Br<sub>2</sub>Cl<sub>4</sub>Cs<sub>2</sub>Ta [I4/mmm, tetragonal] was studied in r2SCAN+rVV10, where its main component V<sub>zz</sub> of the EFG tensor at Cs equals 2.12 ×10²¹ V/m², its η<sub>Q</sub>(Cs) equals 0.78, its absolute value of the nuclear quadrupole coupling constant of cesium equals 0.176 MHz, its highest zero-field quadrupole resonance frequency of the Cs nuclei equals 0.035 MHz, its main component V<sub>zz</sub> of the EFG tensor at Ta equals 21.6 ×10²¹ V/m² and its η<sub>Q</sub>(Ta) equals 0.67. Within r2SCAN+rVV10, AgI<sub>4</sub>Sc [P2/m, monoclinic] is found to have an energy above the hull (EAH) of 30 meV per atom, a cohesive energy of the solid of 3.22 eV/atom, a mass density of 5.23 g/cc and an energy of formation including the spin-orbit interaction of -1.001 eV/atom.